Calculated properties

## ordered Hf0.5Zr0.5O2 (Pc, monoclinic), pair made of tungsten incorporated on the hafnium sublattice and aluminum incorporated on the zirconium sublattice, polar orthorhombic phase, Hf and Zr in alternate (001) planes, charge -2, spin 3/2, about C1 symmetry, nucleus: O with 1 Hf at 2.03 Å and 2 Zr at 2.03 to 2.14 Å, 2.89 Å from the atom with the most spin
DD-PBE0 on HSE06 geometries results
remark: the sign means little, as η is near 1
quadrupole coupling eQVzz/h of ¹⁷O: 0.75 MHz

## baddeleyite-type hafnium oxide, pair made of zirconium incorporated on the hafnium sublattice and sulfur incorporated on the oxygen sublattice, charge -1, spin 1/2, on the O site with 3 Hf at a mean 2.08 Å, about C1 symmetry, nucleus: O with 3 Hf at 2.13 to 2.25 Å and 1 Zr at 2.18 Å, 2.18 Å from the atom with the most spin
r2SCAN on HSE06 geometries results
quadrupole coupling eQVzz/h of ¹⁷O: -0.47 MHz
net spin on the atom (in its Voronoi cell): 0.067 electrons

## sapphire (alumina), pair made of the hydrogen interstitial and zinc incorporated on the aluminum sublattice, charge -1, spin 1/2, about C3 symmetry, nucleus: O with 4 Al at 1.88 to 1.99 Å and 1 H at 2.04 Å, 2.04 Å from the atom with the most spin, mean of 3 alike
r2SCAN on HSE06 geometries results
remark: this charge is never the stable one
quadrupole coupling eQVzz/h of ¹⁷O: 2.18 MHz
net spin on the atom (in its Voronoi cell): 0.051 electrons

## C-type yttrium oxide, pair made of zirconium incorporated on the yttrium sublattice and silicon incorporated on the yttrium sublattice, charge +1, spin 1/2, on the Y site with 6 O at a mean 2.28 Å and the Y site with 6 O at a mean 2.28 Å, about C1 symmetry, nucleus: O with 1 Zr at 2.19 Å and 3 Y at 2.25 to 2.34 Å, 2.19 Å from the atom with the most spin
r2SCAN on HSE06 geometries results
remark: this charge is never the stable one
quadrupole coupling eQVzz/h of ¹⁷O: -1.16 MHz
net spin on the atom (in its Voronoi cell): 0.046 electrons

## MgO (Fm-3m), N on O's site next to N on O's site, charge -1, spin 1/2, about D2h symmetry, nucleus: O with 6 Mg at 2.08 to 2.14 Å, 3.02 Å from the atom with the most spin, mean of 8 alike
r2SCAN on HSE06 geometries results
quadrupole coupling eQVzz/h of ¹⁷O: 0.21 MHz
net spin on the atom (in its Voronoi cell): 0.004 electrons

## monoclinic zirconia, pair made of strontium incorporated on the zirconium sublattice and germanium incorporated on the zirconium sublattice, charge -1, spin 1/2, about C1 symmetry, nucleus: O with 3 Zr at 2.05 to 2.18 Å, 2.72 Å from the atom with the most spin
r2SCAN on HSE06 geometries results
remark: this charge is never the stable one; the sign means little, as η is near 1
quadrupole coupling eQVzz/h of ¹⁷O: -0.53 MHz

## rutile TiO2 (P42/mnm), Rh on Ti's site, charge +1, spin 1, about Cs symmetry, nucleus: O with 3 Ti at 1.93 to 1.97 Å, 4.02 Å from the atom with the most spin, mean of 4 alike
r2SCAN on HSE06 geometries results
quadrupole coupling eQVzz/h of ¹⁷O: 1.36 MHz
net spin on the atom (in its Voronoi cell): 0.010 electrons

## hafnium silicate (I4_1/amd, tetragonal), pair made of the hydrogen interstitial and lanthanum incorporated on the hafnium sublattice, charge -1, spin 1/2, about C1 symmetry, nucleus: O with 1 Si at 1.64 Å and 2 Hf at 2.12 to 2.20 Å, 2.14 Å from the atom with the most spin
r2SCAN on HSE06 geometries results
remark: this charge is never the stable one
quadrupole coupling eQVzz/h of ¹⁷O: 2.61 MHz
net spin on the atom (in its Voronoi cell): 0.045 electrons

## wurtzite zinc oxide (P6_3mc, hexagonal), technetium incorporated on the zinc sublattice, charge +3, spin 1, about C3v symmetry, nucleus: O with 1 Tc at 1.83 Å and 3 Zn at 2.13 to 2.24 Å, 1.83 Å from the atom with the most spin, mean of 3 alike
r2SCAN on HSE06 geometries results
quadrupole coupling eQVzz/h of ¹⁷O: 3.96 MHz
net spin on the atom (in its Voronoi cell): 0.088 electrons